First-principles data

wurtzite ZnO doped with 25% Be on the cation sites, (0001)-oriented film at +2% epitaxial strain, biaxial, one Zn36Be12O48 special quasirandom structure, uniform switching through the hexagonal layered (h-BN-type) phase; HSE06 on r2SCAN+rVV10 geometries; calculated band gap (at the transition state): 3.5 eV